Computed values

At the r²SCAN level, LiSc(BH4)4 (space group No. 37) shows an electron effective mass along b of 4.0 m_0, a me* along a of 7.6 m_0 and an electron effective mass along the c axis of 24 m_0. At the r2SCAN+rVV10 level, C6H12Li2O12S2 (space group P-1) shows an electron effective mass me* (6° off the b-axis) of 6.3 m_0 and an electron effective mass along an axis tilted 7 degrees from [10−1] of 13 m_0. At the r²SCAN level, Ce3NiSi3 (space group No. 44) shows a mean Bader charge on cerium atoms of 1.30 e, a mean Bader charge on nickel atoms of -0.86 e and a mean Bader charge on silicon atoms of -1.01 e. According to r²SCAN, clinopyroxene CaZnGe2O6 (space group No. 15) has an electric field gradient Vzz at Ca of 3.01 ×10²¹ V/m², an EFG asymmetry parameter η at the Ca site of 0.70, a magnitude of CQ(Ca) of 2.97 MHz, a highest pure quadrupole resonance frequency of calcium of 0.603 MHz, an electric field gradient Vzz at Zn of -0.76 ×10²¹ V/m² and an EFG asymmetry parameter η at the Zn site of 0.77. At the r2SCAN+U level, RaPu(PO4)2 (space group No. 15) shows a ΔE_hull of 0.0 meV atom⁻¹ and a D_calc of 6.81 g/cm³. At the r²SCAN level, MnPt2O6 (space group No. 162) shows a band gap pressure coefficient of 24.0 meV/GPa, a calculated band gap volume deformation potential of -5.10 eV, a calculated volume deformation potential of the minimum direct band gap of -4.67 eV, a slope of ln(magnetic moment) vs. ln(volume) of 1.00 and an inverse volume compressibility of 213 GPa. According to r²SCAN, Sr2PdIn7 (space group No. 115) has a number of electrons in occupied 4d states per Pd atom of 9.4, an EF-referenced center of mass of the occupied Pd 4d partial DOS of -2.53 eV, a number of electrons in occupied 5s states per In atom of 1.1, an EF-referenced center of mass of the occupied In 5s partial DOS of -5.88 eV, a number of electrons in occupied 5p states per In atom of 2.3 and an EF-referenced center of mass of the occupied In 5p partial DOS of -2.86 eV. According to r²SCAN, Pr3InO (space group No. 221) has a formation energy per atom of -1.55 eV/atom. According to HSE06, KSmSe2 (space group R-3m) (remark: 4f levels left out) has a calculated energy band gap of 2.64 eV. According to r²SCAN, Y8P3NS4 (space group R-3m) has an electric field gradient Vzz at P of -0.61 ×10²¹ V/m², an EFG asymmetry parameter η at the P site of 0.05, an electric field gradient Vzz at N of 0.51 ×10²¹ V/m², an EFG asymmetry parameter η at the N site of 0.00, a magnitude of CQ(N) of 0.253 MHz and a highest pure quadrupole resonance frequency of nitrogen of 0.189 MHz. At the HSE06 level, C10H12N2O6SZn (space group No. 15) shows a calculated energy band gap of 3.94 eV. According to r2SCAN+U, alpha-VO(TeO3) (space group No. 14) has an elastic stiffness constant C46 of 5.7 GPa.